{"formula": "fluorinated hexagonal La2O3(0001), with 15.0 F per nm²", "case": "band of the skeletal bend at La bonded to five F and three O (mixed with the antisymmetric La-F stretch of F bonded to three La; skeletal bend at La bonded to six F and two O; the lower in wavenumber of 2 such; one mode per cell), 1.2 nm² cell", "xc": "rev-vdW-DF2", "remark": "not checked against measurements; one of several forms of this termination", "infrared band strength per cell for out-of-plane polarisation [km/mol]": 4.8}
{"formula": "heavily bismuth-doped germanium (Fd-3m, 3.12% of sites substituted, 1.4×10²¹ cm⁻³)", "case": "periodically repeated neutral dopants, lattice constants fixed at the undoped r2SCAN values, no SOC, L-point conduction band edge", "xc": "TASK on r2SCAN geometries", "remark": "not checked against measurements", "energy shift of the top of the valence band on doping, with the cores of the host atoms lined up [eV]": -0.063, "band-unfolding weight of the VBM state [%]": 98, "Bi-projected weight of the valence-band edge [%]": 4.5, "ΔEC on doping (host-core aligned) [eV]": -0.150, "fraction of spectral weight preserved at the conduction band edge [%]": 95, "proportion of the CBM wavefunction residing on Bi [%]": 3.7}
{"formula": "tungsten–mercury neutral-atom pair in isolation", "case": "lowest electronic state found, relative to the separated-atom limit", "xc": "scalar-relativistic LDA", "remark": "not checked against measurements; lacks spin-orbit coupling, which matters here", "interaction energy at a separation of 2 Å [eV]": 3.745, "interaction energy at a separation of 2.2 Å [eV]": 0.832, "interaction energy at a separation of 2.4 Å [eV]": -0.382, "interaction energy at a separation of 2.6 Å [eV]": -0.782, "interaction energy at a separation of 2.8 Å [eV]": -0.822}
{"formula": "bare Si(100) p(2×2) surface with tilted dimers", "case": "C atom (in C5H7O; bonded to H and 2 C) of reacted acetylacetone (enol) (split into C5H7O (on Si) and OH (on Si)), adsorbed at a surface density of 0.85 × 10¹⁴ per cm²", "xc": "HSE06 ΔSCF on r2SCAN+rVV10 geometries", "remark": "not checked against measurements; other products may be lower; less sure, as electrons probably drifted into a level that the hole pulls down", "chemical shift ΔEb of the C 1s photoelectron line, taking C attached to H and 2 other C in gaseous acetylacetone as zero [eV]": -0.30}
{"formula": "quartz (silicon(IV) oxide)", "sg": "P3₂21, #154", "case": "complex formed by a Zr-for-Si substitution and an As-for-Si substitution, charge +1, atom: O with 1 As at 1.66 Å and 1 Zr at 2.02 Å, 1.7 Å from the defect", "xc": "HSE06 ΔSCF on r2SCAN geometries", "remark": "such values missed their lab check", "O 1s core-level shift relative to the perfect crystal [eV]": 1.28}
{"formula": "the reaction AlH3(N(CH3)3)* → AlH3* + N(CH3)3* on Al/Ni-terminated NiAl(110) precovered with 3.2 CH2CHCH2 per nm²", "case": "0.94 nm² cell", "xc": "RPBE//rev-vdW-DF2", "remark": "only an estimate, as no saddle converged; the top lies below the separated reactants or products", "activation energy from the adsorbed reactant [eV]": -0.02, "transition-state energy relative to the gas-phase reactant [eV]": -0.11}
{"formula": "amorphous InGaZnO₄ (a-InGaZnO₄)", "case": "O atom (bonded to 1 In and 2 Ga; to 1 In, 2 Ga and 1 Zn without the defect; 2.72 Å from the defect) at an O vacancy holding one H (charge -1; as H on metal; the missing O was bonded to 1 In, 1 Ga and 1 Zn; nearest metals Zn at 2.0 Å, In at 2.1 Å, Ga at 2.2 Å, Ga at 2.6 Å and Ga at 2.9 Å)", "xc": "DFT-r2SCAN", "remark": "not checked against measurements; a learned potential made the glass; it may ionize in a larger cell; metals trap two of the electrons, and in HSE06 such forms are almost never as stable as charge +1; without the cell's charged background, about 0.2 eV higher per unit of positive charge; with the core hole its sign may differ", "initial-state O 1s core-level shift (CLS) from the mean O binding energy in the defect-free film [eV]": 0.14, "initial-state oxygen 1s core-electron binding energy minus that of the same atom without the defect [eV]": 0.00}
{"formula": "IrAl (amorphous)", "case": "melted and then quenched", "xc": "r2SCAN on PBEsol geometries", "remark": "a learned potential made the glass", "Ir share of the Fermi-level PDOS (approx.) [%]": 94, "Al share of the Fermi-level PDOS (approx.) [%]": 6}